Calculated properties

Task: estimate the transition-state theory with Eckart tunneling on r2SCAN-D4//ωB97X-D3(BJ) result for the gas-phase protolysis Pt(CH3)3Cp + HCl → Pt(CH3)2CpCl + CH4 (remark: the same calculation in ωB97M-V missed its lab check on rates).
Answer: log10 k at 100 °C (high-pressure limit, k in cm³ molecule⁻¹ s⁻¹) -30.1, log10 k at 200 °C (high-pressure limit, k in cm³ molecule⁻¹ s⁻¹) -26.7, log10 k at 300 °C (high-pressure limit, k in cm³ molecule⁻¹ s⁻¹) -24.5 and log10 k at 400 °C (high-pressure limit, k in cm³ molecule⁻¹ s⁻¹) -22.9

Task: estimate the transition-state theory with Eckart tunneling on PBE0-D3(BJ)//ωB97X-D3(BJ) result for the gas-phase reaction HfCpCl3 + Si(NH2)(OSiH3)3 → Hf(NH2)CpCl2 + SiCl(OSiH3)3 (second reactant: a molecular model of an amino group on oxide; surface modeled: silicon oxynitride) (remark: not checked against measurements; another of the model's groups binds in the highest saddle, which may lie too low).
Answer: log10 k at 100 °C (high-pressure limit, k in cm³ molecule⁻¹ s⁻¹) -23.8, log10 k at 200 °C (high-pressure limit, k in cm³ molecule⁻¹ s⁻¹) -22.9, log10 k at 300 °C (high-pressure limit, k in cm³ molecule⁻¹ s⁻¹) -22.2 and log10 k at 400 °C (high-pressure limit, k in cm³ molecule⁻¹ s⁻¹) -21.8

Task: estimate the transition-state theory with Eckart tunneling on PBE0-D3(BJ)//ωB97X-D3(BJ) result for MoO2I2 + H2O → MoO(OH)2I2 (addition, gas phase) (remark: not checked against measurements; may be far slower at low pressure).
Answer: log10 k at 100 °C (high-pressure limit, k in cm³ molecule⁻¹ s⁻¹) -23.0, log10 k at 200 °C (high-pressure limit, k in cm³ molecule⁻¹ s⁻¹) -21.2, log10 k at 300 °C (high-pressure limit, k in cm³ molecule⁻¹ s⁻¹) -19.9 and log10 k at 400 °C (high-pressure limit, k in cm³ molecule⁻¹ s⁻¹) -18.9

Q: What does transition-state theory with Eckart tunneling on r2SCAN-D4//ωB97X-D3(BJ) give for the gas-phase abstraction Nb(CH3)3Cl2 + H → Nb(CH3)3Cl + HCl (remark: not checked against measurements)?
A: The log10 k at 100 °C (high-pressure limit, k in cm³ molecule⁻¹ s⁻¹) is -10.4, the log10 k at 200 °C (high-pressure limit, k in cm³ molecule⁻¹ s⁻¹) is -10.3, the log10 k at 300 °C (high-pressure limit, k in cm³ molecule⁻¹ s⁻¹) is -10.2 and the log10 k at 400 °C (high-pressure limit, k in cm³ molecule⁻¹ s⁻¹) is -10.1.

Q: What does transition-state theory with Eckart tunneling on ωB97M-V//ωB97X-D3(BJ) give for the oxidative addition reaction Ni(PF3)3 + SiH4 → NiH(SiH3)(PF3)3 in the gas phase (remark: this method missed its lab check on rates; part of the path wasn't followed, so the barrier may be higher; needs a change of spin, so may be far slower; may be far slower at low pressure; a path in another spin may be far faster)?
A: The log10 of the high-pressure-limit rate constant (cm³ molecule⁻¹ s⁻¹) for the triplet pathway at 100 °C is -38.3, the log10 of the high-pressure-limit rate constant (cm³ molecule⁻¹ s⁻¹) for the triplet pathway at 200 °C is -32.8, the log10 of the high-pressure-limit rate constant (cm³ molecule⁻¹ s⁻¹) for the triplet pathway at 300 °C is -29.1 and the log10 of the high-pressure-limit rate constant (cm³ molecule⁻¹ s⁻¹) for the triplet pathway at 400 °C is -26.6.

Task: estimate the transition-state theory with Eckart tunneling on PW6B95-D3(BJ)//ωB97X-D3(BJ) result for the metathesis reaction SiH2I2 + Al(CH3)3 → SiH2ICH3 + Al(CH3)2I in the gas phase (remark: not checked against measurements).
Answer: log10 k at 100 °C (high-pressure limit, k in cm³ molecule⁻¹ s⁻¹) -23.9, log10 k at 200 °C (high-pressure limit, k in cm³ molecule⁻¹ s⁻¹) -22.1, log10 k at 300 °C (high-pressure limit, k in cm³ molecule⁻¹ s⁻¹) -20.8 and log10 k at 400 °C (high-pressure limit, k in cm³ molecule⁻¹ s⁻¹) -19.9

Q: What does transition-state theory with Eckart tunneling on r2SCAN-D4//ωB97X-D3(BJ) give for the gas-phase protolysis NiCp2 + HCl → NiCpCl + CpH (remark: the same calculation in ωB97M-V missed its lab check on rates; part of the path wasn't followed, so the barrier may be higher)?
A: The log10 k at 100 °C (high-pressure limit, k in cm³ molecule⁻¹ s⁻¹) is -17.3, the log10 k at 200 °C (high-pressure limit, k in cm³ molecule⁻¹ s⁻¹) is -16.2, the log10 k at 300 °C (high-pressure limit, k in cm³ molecule⁻¹ s⁻¹) is -15.5 and the log10 k at 400 °C (high-pressure limit, k in cm³ molecule⁻¹ s⁻¹) is -14.9.

Q: What does transition-state theory with Eckart tunneling on r2SCAN-D4//ωB97X-D3(BJ) give for the metathesis reaction WBr5 + Si2H6 → WHBr4 + SiH3SiH2Br in the gas phase (remark: not checked against measurements; strong spin-orbit coupling is left out)?
A: The log10 k at 100 °C (high-pressure limit, k in cm³ molecule⁻¹ s⁻¹) is -22.8, the log10 k at 200 °C (high-pressure limit, k in cm³ molecule⁻¹ s⁻¹) is -21.2, the log10 k at 300 °C (high-pressure limit, k in cm³ molecule⁻¹ s⁻¹) is -20.1 and the log10 k at 400 °C (high-pressure limit, k in cm³ molecule⁻¹ s⁻¹) is -19.4.

Q: What does transition-state theory with Eckart tunneling on PBE0-D3(BJ)//ωB97X-D3(BJ) give for the gas-phase insertion WH2Cp2 + SiH2 → WH(SiH3)Cp2 (remark: the same calculation in ωB97M-V missed its lab check on rates; in ωB97M-V at 300 °C it's limited by collisions, so only an upper bound; overstated, as the saddle lies below the reactants; may be far slower at low pressure)?
A: The log10 k at 100 °C (high-pressure limit, k in cm³ molecule⁻¹ s⁻¹) is -9.4, the log10 k at 200 °C (high-pressure limit, k in cm³ molecule⁻¹ s⁻¹) is -9.3, the log10 k at 300 °C (high-pressure limit, k in cm³ molecule⁻¹ s⁻¹) is -9.3 and the log10 k at 400 °C (high-pressure limit, k in cm³ molecule⁻¹ s⁻¹) is -9.2.

Task: estimate the transition-state theory with Eckart tunneling on ωB97M-V//ωB97X-D3(BJ) result for the metathesis reaction Ga(CH3)3 + SiCl4 → Ga(CH3)2Cl + SiCl3CH3 in the gas phase (remark: not checked against measurements).
Answer: log10 k at 100 °C (high-pressure limit, k in cm³ molecule⁻¹ s⁻¹) -30.2, log10 k at 200 °C (high-pressure limit, k in cm³ molecule⁻¹ s⁻¹) -27.0, log10 k at 300 °C (high-pressure limit, k in cm³ molecule⁻¹ s⁻¹) -24.8 and log10 k at 400 °C (high-pressure limit, k in cm³ molecule⁻¹ s⁻¹) -23.3

Task: estimate the transition-state theory with Eckart tunneling on r2SCAN-D4//ωB97X-D3(BJ) result for the gas-phase reaction Hf(CH3)2Cp2 + SiH(OSiH3)3 → Hf(Si(OSiH3)3)(CH3)2Cp + CpH (second reactant: a molecular model of a hydride; surface modeled: silica) (remark: not checked against measurements).
Answer: log10 k at 100 °C (high-pressure limit, k in cm³ molecule⁻¹ s⁻¹) -49.0, log10 k at 200 °C (high-pressure limit, k in cm³ molecule⁻¹ s⁻¹) -42.4, log10 k at 300 °C (high-pressure limit, k in cm³ molecule⁻¹ s⁻¹) -38.1 and log10 k at 400 °C (high-pressure limit, k in cm³ molecule⁻¹ s⁻¹) -35.0

Task: estimate the transition-state theory with Eckart tunneling on ωB97M-V//ωB97X-D3(BJ) result for the gas-phase protolysis NiCp2 + N2H4 → Ni(NH2NH)Cp + CpH (remark: this method missed its lab check on rates; needs a change of spin, so may be far slower).
Answer: log10 of the high-pressure-limit rate constant (cm³ molecule⁻¹ s⁻¹) for the triplet pathway at 100 °C -32.4, log10 of the high-pressure-limit rate constant (cm³ molecule⁻¹ s⁻¹) for the triplet pathway at 200 °C -28.4, log10 of the high-pressure-limit rate constant (cm³ molecule⁻¹ s⁻¹) for the triplet pathway at 300 °C -25.7 and log10 of the high-pressure-limit rate constant (cm³ molecule⁻¹ s⁻¹) for the triplet pathway at 400 °C -23.8

Q: What does transition-state theory with Eckart tunneling on r2SCAN-D4//ωB97X-D3(BJ) give for the gas-phase ligand exchange SiBr4 + Al(CH3)3 → SiBr3CH3 + Al(CH3)2Br (remark: not checked against measurements)?
A: The log10 k at 100 °C (high-pressure limit, k in cm³ molecule⁻¹ s⁻¹) is -26.1, the log10 k at 200 °C (high-pressure limit, k in cm³ molecule⁻¹ s⁻¹) is -23.8, the log10 k at 300 °C (high-pressure limit, k in cm³ molecule⁻¹ s⁻¹) is -22.2 and the log10 k at 400 °C (high-pressure limit, k in cm³ molecule⁻¹ s⁻¹) is -21.0.

Q: What does transition-state theory with Eckart tunneling on ωB97M-V//ωB97X-D3(BJ) give for the protolysis reaction MoCl5(g) + HN(CH3)2(g) → Mo(N(CH3)2)Cl4(g) + HCl(g) (remark: this method missed its lab check on rates)?
A: The log10 k at 100 °C (high-pressure limit, k in cm³ molecule⁻¹ s⁻¹) is -17.8, the log10 k at 200 °C (high-pressure limit, k in cm³ molecule⁻¹ s⁻¹) is -17.3, the log10 k at 300 °C (high-pressure limit, k in cm³ molecule⁻¹ s⁻¹) is -16.8 and the log10 k at 400 °C (high-pressure limit, k in cm³ molecule⁻¹ s⁻¹) is -16.5.

Q: What does transition-state theory with Eckart tunneling on PBE0-D3(BJ)//ωB97X-D3(BJ) give for the metathesis reaction PtF6 + AlCl3 → PtClF5 + AlCl2F in the gas phase (remark: not checked against measurements; in ωB97M-V at 300 °C it's limited by collisions, so only an upper bound; overstated, as the saddle lies below the reactants; the pair may be trapped as a complex; strong spin-orbit coupling is left out)?
A: The log10 k at 100 °C (high-pressure limit, k in cm³ molecule⁻¹ s⁻¹) is -9.6, the log10 k at 200 °C (high-pressure limit, k in cm³ molecule⁻¹ s⁻¹) is -9.6, the log10 k at 300 °C (high-pressure limit, k in cm³ molecule⁻¹ s⁻¹) is -9.5 and the log10 k at 400 °C (high-pressure limit, k in cm³ molecule⁻¹ s⁻¹) is -9.5.

Task: estimate the transition-state theory with Eckart tunneling on CCSD(T)//ωB97X-D3(BJ) result for the oxidative addition reaction RuCl2(CO)2 + NH3 → RuH(NH2)Cl2(CO)2 in the gas phase (remark: the same calculation in ωB97M-V missed its lab check on rates; may be far slower at low pressure; the pair may be trapped as a complex; its basis overbinds saddles with such heavy atoms, so the barrier is probably too low).
Answer: log10 k at 100 °C (high-pressure limit, k in cm³ molecule⁻¹ s⁻¹) -22.7, log10 k at 200 °C (high-pressure limit, k in cm³ molecule⁻¹ s⁻¹) -20.8, log10 k at 300 °C (high-pressure limit, k in cm³ molecule⁻¹ s⁻¹) -19.5 and log10 k at 400 °C (high-pressure limit, k in cm³ molecule⁻¹ s⁻¹) -18.5

Task: estimate the transition-state theory with Eckart tunneling on PW6B95-D3(BJ)//ωB97X-D3(BJ) (ωB97X-V for some structures) result for the gas-phase ligand exchange WOF4 + Zn(C2H5)2 → WO(C2H5)F3 + Zn(C2H5)F (remark: not checked against measurements).
Answer: log10 k at 100 °C (high-pressure limit, k in cm³ molecule⁻¹ s⁻¹) -17.1, log10 k at 200 °C (high-pressure limit, k in cm³ molecule⁻¹ s⁻¹) -16.8, log10 k at 300 °C (high-pressure limit, k in cm³ molecule⁻¹ s⁻¹) -16.5 and log10 k at 400 °C (high-pressure limit, k in cm³ molecule⁻¹ s⁻¹) -16.3

Task: estimate the transition-state theory with Eckart tunneling on PBE0-D3(BJ)//ωB97X-D3(BJ) result for the gas-phase abstraction reaction of RhCl(CO)2 with SiH3 to give Rh(CO)2 and SiH3Cl (remark: not checked against measurements; in ωB97M-V at 300 °C it's limited by collisions, so only an upper bound; overstated, as the saddle lies below the reactants).
Answer: log10 k at 100 °C (high-pressure limit, k in cm³ molecule⁻¹ s⁻¹) -9.4, log10 k at 200 °C (high-pressure limit, k in cm³ molecule⁻¹ s⁻¹) -9.3, log10 k at 300 °C (high-pressure limit, k in cm³ molecule⁻¹ s⁻¹) -9.3 and log10 k at 400 °C (high-pressure limit, k in cm³ molecule⁻¹ s⁻¹) -9.2

Task: estimate the transition-state theory with Eckart tunneling on ωB97M-V//ωB97X-D3(BJ) result for the gas-phase ligand exchange WCl5 + SiH2I2 → WCl4I + SiH2ClI (remark: not checked against measurements; strong spin-orbit coupling is left out).
Answer: log10 k at 100 °C (high-pressure limit, k in cm³ molecule⁻¹ s⁻¹) -23.5, log10 k at 200 °C (high-pressure limit, k in cm³ molecule⁻¹ s⁻¹) -21.8, log10 k at 300 °C (high-pressure limit, k in cm³ molecule⁻¹ s⁻¹) -20.6 and log10 k at 400 °C (high-pressure limit, k in cm³ molecule⁻¹ s⁻¹) -19.8

Task: estimate the transition-state theory with Eckart tunneling on ωB97M-V//ωB97X-D3(BJ) result for the gas-phase silylation SiH(N(CH3)2)3 + SiH4 → CH3N(CH3)SiH(SiH3)N(CH3)CH3 + HN(CH3)2 (remark: not checked against measurements).
Answer: log10 k at 100 °C (high-pressure limit, k in cm³ molecule⁻¹ s⁻¹) -39.8, log10 k at 200 °C (high-pressure limit, k in cm³ molecule⁻¹ s⁻¹) -34.2, log10 k at 300 °C (high-pressure limit, k in cm³ molecule⁻¹ s⁻¹) -30.5 and log10 k at 400 °C (high-pressure limit, k in cm³ molecule⁻¹ s⁻¹) -27.9

Task: estimate the transition-state theory with Eckart tunneling on PBE0-D3(BJ)//ωB97X-D3(BJ) result for the gas-phase ligand exchange TaF5 + Al(CH3)3 → Ta(CH3)F4 + Al(CH3)2F (remark: not checked against measurements; in ωB97M-V at 300 °C it's limited by collisions, so only an upper bound; overstated, as the saddle lies below the reactants).
Answer: log10 k at 100 °C (high-pressure limit, k in cm³ molecule⁻¹ s⁻¹) -9.5, log10 k at 200 °C (high-pressure limit, k in cm³ molecule⁻¹ s⁻¹) -9.5, log10 k at 300 °C (high-pressure limit, k in cm³ molecule⁻¹ s⁻¹) -9.6 and log10 k at 400 °C (high-pressure limit, k in cm³ molecule⁻¹ s⁻¹) -9.9

Q: What does transition-state theory with Eckart tunneling on CCSD(T)//ωB97X-D3(BJ) give for the oxidative addition reaction CuI + SiH2Cl2 → Cu(SiH2Cl)ClI in the gas phase (remark: the same calculation in ωB97M-V missed its lab check on rates; a large T1 diagnostic; needs a change of spin, so may be far slower; may be far slower at low pressure; a path in another spin may be far faster; its basis overbinds saddles with such heavy atoms, so the barrier is probably too low)?
A: The log10 of the high-pressure-limit rate constant (cm³ molecule⁻¹ s⁻¹) for the triplet pathway at 100 °C is -43.5, the log10 of the high-pressure-limit rate constant (cm³ molecule⁻¹ s⁻¹) for the triplet pathway at 200 °C is -37.0, the log10 of the high-pressure-limit rate constant (cm³ molecule⁻¹ s⁻¹) for the triplet pathway at 300 °C is -32.7 and the log10 of the high-pressure-limit rate constant (cm³ molecule⁻¹ s⁻¹) for the triplet pathway at 400 °C is -29.7.

Q: What does transition-state theory with Eckart tunneling on PBE0-D3(BJ)//ωB97X-D3(BJ) give for the gas-phase oxygen transfer Rh(acac)(CO) + N2O → RhO(acac)(CO) + N2 (acac: acetylacetonate) (remark: the same calculation in ωB97M-V missed its lab check on rates; spin-contaminated; needs a change of spin, so may be far slower)?
A: The singlet-channel log₁₀[k_∞(100 °C)/(cm³ molecule⁻¹ s⁻¹)] is -20.4, the singlet-channel log₁₀[k_∞(200 °C)/(cm³ molecule⁻¹ s⁻¹)] is -19.0, the singlet-channel log₁₀[k_∞(300 °C)/(cm³ molecule⁻¹ s⁻¹)] is -18.0 and the singlet-channel log₁₀[k_∞(400 °C)/(cm³ molecule⁻¹ s⁻¹)] is -17.3.

Task: estimate the transition-state theory with Eckart tunneling on CCSD(T)//ωB97X-D3(BJ) result for the metathesis reaction WO2Cl2 + AlH3 → WH(O)2Cl + AlH2Cl in the gas phase (remark: not checked against measurements; in ωB97M-V at 300 °C it's limited by collisions, so only an upper bound; overstated, as the saddle lies below the reactants; its basis overbinds saddles with such heavy atoms, so the barrier is probably too low).
Answer: log10 k at 100 °C (high-pressure limit, k in cm³ molecule⁻¹ s⁻¹) -9.4, log10 k at 200 °C (high-pressure limit, k in cm³ molecule⁻¹ s⁻¹) -9.3, log10 k at 300 °C (high-pressure limit, k in cm³ molecule⁻¹ s⁻¹) -9.3 and log10 k at 400 °C (high-pressure limit, k in cm³ molecule⁻¹ s⁻¹) -9.3

Task: estimate the transition-state theory with Eckart tunneling on CCSD(T)//ωB97X-D3(BJ) result for the gas-phase silylation SiHCl3 + SiH4 → SiH3SiCl3 + H2 (remark: not checked against measurements).
Answer: log10 k at 100 °C (high-pressure limit, k in cm³ molecule⁻¹ s⁻¹) -55.0, log10 k at 200 °C (high-pressure limit, k in cm³ molecule⁻¹ s⁻¹) -46.3, log10 k at 300 °C (high-pressure limit, k in cm³ molecule⁻¹ s⁻¹) -40.5 and log10 k at 400 °C (high-pressure limit, k in cm³ molecule⁻¹ s⁻¹) -36.4

Q: What does transition-state theory with Eckart tunneling on r2SCAN-D4//ωB97X-D3(BJ) give for the gas-phase silylation Rh(CH2CHCH2)3 + SiHCl3 → Rh(CH2CHCH2)2(SiCl3) + CH3CHCH2 (remark: not checked against measurements)?
A: The log10 k at 100 °C (high-pressure limit, k in cm³ molecule⁻¹ s⁻¹) is -18.9, the log10 k at 200 °C (high-pressure limit, k in cm³ molecule⁻¹ s⁻¹) is -18.2, the log10 k at 300 °C (high-pressure limit, k in cm³ molecule⁻¹ s⁻¹) is -17.7 and the log10 k at 400 °C (high-pressure limit, k in cm³ molecule⁻¹ s⁻¹) is -17.3.

Q: What does transition-state theory with Eckart tunneling on PBE0-D3(BJ)//ωB97X-D3(BJ) give for the gas-phase oxidative addition RhCl(CO)2 + H2 → RhH2Cl(CO)2 (remark: the same calculation in ωB97M-V missed its lab check on rates; overstated, as the saddle lies below the reactants; may be far slower at low pressure)?
A: The log10 k at 100 °C (high-pressure limit, k in cm³ molecule⁻¹ s⁻¹) is -9.2, the log10 k at 200 °C (high-pressure limit, k in cm³ molecule⁻¹ s⁻¹) is -9.8, the log10 k at 300 °C (high-pressure limit, k in cm³ molecule⁻¹ s⁻¹) is -10.2 and the log10 k at 400 °C (high-pressure limit, k in cm³ molecule⁻¹ s⁻¹) is -10.4.

Q: What does transition-state theory with Eckart tunneling on r2SCAN-D4//ωB97X-D3(BJ) give for the gas-phase reaction Mo(N(CH3)2)4 + SiH3NHSiH3 → Mo(N(SiH3)2)(N(CH3)2)3 + HN(CH3)2 (second reactant: a molecular model of an imide bridge; surface modeled: silicon nitride) (remark: not checked against measurements)?
A: The log10 k at 100 °C (high-pressure limit, k in cm³ molecule⁻¹ s⁻¹) is -21.6, the log10 k at 200 °C (high-pressure limit, k in cm³ molecule⁻¹ s⁻¹) is -20.5, the log10 k at 300 °C (high-pressure limit, k in cm³ molecule⁻¹ s⁻¹) is -19.6 and the log10 k at 400 °C (high-pressure limit, k in cm³ molecule⁻¹ s⁻¹) is -19.0.

Task: estimate the transition-state theory with Eckart tunneling on ωB97M-V//ωB97X-D3(BJ) result for the gas-phase insertion pathway from RhH(CO)4 + SiH2 to Rh(SiH3)(CO)4 (remark: this method missed its lab check on rates; a lower saddle may exist; overstated, as the saddle lies below the reactants; may be far slower at low pressure).
Answer: log10 k at 100 °C (high-pressure limit, k in cm³ molecule⁻¹ s⁻¹) -9.4, log10 k at 200 °C (high-pressure limit, k in cm³ molecule⁻¹ s⁻¹) -9.6, log10 k at 300 °C (high-pressure limit, k in cm³ molecule⁻¹ s⁻¹) -10.1 and log10 k at 400 °C (high-pressure limit, k in cm³ molecule⁻¹ s⁻¹) -10.5

Q: What does transition-state theory with Eckart tunneling on ωB97M-V//ωB97X-D3(BJ) give for CuI + SiH4 → Cu(SiH3) + HI (silylation, gas phase) (remark: not checked against measurements)?
A: The log10 k at 100 °C (high-pressure limit, k in cm³ molecule⁻¹ s⁻¹) is -25.1, the log10 k at 200 °C (high-pressure limit, k in cm³ molecule⁻¹ s⁻¹) is -22.2, the log10 k at 300 °C (high-pressure limit, k in cm³ molecule⁻¹ s⁻¹) is -20.3 and the log10 k at 400 °C (high-pressure limit, k in cm³ molecule⁻¹ s⁻¹) is -18.9.

Task: estimate the transition-state theory with Eckart tunneling on ωB97M-V//ωB97X-D3(BJ) result for the gas-phase reaction SiCl3(CH2CH2CH3) + HOSiH2OSiH2OH → SiCl2(CH2CH2CH3)(OSiH2OSiH2OH) + HCl (second reactant: a molecular model of a pair of neighbouring silanols; surface modeled: silica) (remark: not checked against measurements; a proton relay through the neighboring OH wasn't searched, and can be far lower; part of the path wasn't followed, so the barrier may be higher).
Answer: log10 k at 100 °C (high-pressure limit, k in cm³ molecule⁻¹ s⁻¹) -24.3, log10 k at 200 °C (high-pressure limit, k in cm³ molecule⁻¹ s⁻¹) -22.7, log10 k at 300 °C (high-pressure limit, k in cm³ molecule⁻¹ s⁻¹) -21.6 and log10 k at 400 °C (high-pressure limit, k in cm³ molecule⁻¹ s⁻¹) -20.9

Task: estimate the transition-state theory with Eckart tunneling on r2SCAN-D4//ωB97X-D3(BJ) result for the protolysis reaction NbCl5(g) + (CH3)3CNH2(g) → Nb((CH3)3CNH)Cl4(g) + HCl(g) (remark: the same calculation in ωB97M-V missed its lab check on rates).
Answer: log10 k at 100 °C (high-pressure limit, k in cm³ molecule⁻¹ s⁻¹) -19.2, log10 k at 200 °C (high-pressure limit, k in cm³ molecule⁻¹ s⁻¹) -18.3, log10 k at 300 °C (high-pressure limit, k in cm³ molecule⁻¹ s⁻¹) -17.7 and log10 k at 400 °C (high-pressure limit, k in cm³ molecule⁻¹ s⁻¹) -17.3